Computed values

Crystal, Space group, Theory, on-site exchange interaction J of the frontier d bands in the constrained random-phase approximation [eV], Ratio of the intersite electron-transfer energy cost to the hopping-induced orbital broadening, cRPA U/W ratio of the frontier d bands, Constrained-RPA on-site interaction U for the frontier d manifold [eV]
Ruddlesden-Popper Mo2Sr3O7, I4/mmm, constrained RPA (on r2SCAN's bands without spin), 0.30, 0.77, 0.86, 3.2
Ba3Mo2O7 (barium molybdenum oxide), I4/mmm, constrained RPA (on r2SCAN's bands without spin), 0.28, 0.81, 0.86, 2.9